crystal & space group & system & method & remark & calculated bandgap energy [eV] & observed \\
\hline
Rb2SeBr6 & Fm-3m & - & DFT (PBEsol) & - & 1.58 & - \\
Fe3Co2Ni & P4/mmm & -0.5% biaxial strain parallel to (100) & DFT (PBE) & - & 0.00 & - \\
NbMoS4 & P-6m2 & - & DFT (PBEsol) & - & 0.00 & - \\
Hf5TiN6 & P-3m1 & - & WC & - & 0.00 & - \\
Ti5C2N3 & C2/m & - & DFT (PBEsol) & - & 0.00 & - \\
WCrS2Se2 & P3m1 & -2% biaxial strain in the (0001) plane & PBE+D3(BJ) & - & 0.34 & - \\
Hf2CN & R-3m & +3% biaxial (11-20) strain at constant perpendicular cell length & DFT (PBEsol) & - & 0.00 & - \\
MgSnZn2O4 & Cm & +4.5% strain applied along the [001] axis & DFT (LDA) & - & 0.80 & - \\
SnGeO4 & Cmmm & +1.5% uniaxial strain along [010] & GW (G₀W₀@PBE) & - & 1.90 & - \\
PtFe & Pm-3m & - & PBE+SOC & not the ground state & 0.00 & PtFe (P4/mmm): band gap 0 eV (metallic, no gap) \\
Nb2W2Mo & C2/m & -1% biaxial strain parallel to (001) & DFT (PBEsol) & - & 0.00 & - \\
AlTaO4 & Cmc21 & +3% strain applied along the [001] axis & DFT (PBEsol) & - & 3.61 & - \\